nitrogen dangling bond with two Si back-bond neighbors near the interface between nitrided SiO2 and Si(110), 0.2 Å deep in the Si from interface 2, E_F = E_v(Si), H2-molecule reservoir by DFT-HSE06 (remark: one site in one model; not checked against measurements) => E^f (q = -1), H-passivated site as reference 2.54 eV